crystal  space group  case  theory  result
AlAuB4  P6/mmm, no. 191  -  MS2  formation energy 0.2 eV atom⁻¹
Sr4SnGeO8  Cmmm  -  DFT (r2SCAN)  electron effective mass 0.38 m₀
Au2BiSe  R-3m  -  HISS  average volume per atom 23 Å³ per atom
C5FeO5  C2/c, no. 15  at 2 GPa  HSE06+D3  calculated energy gap 4.8 eV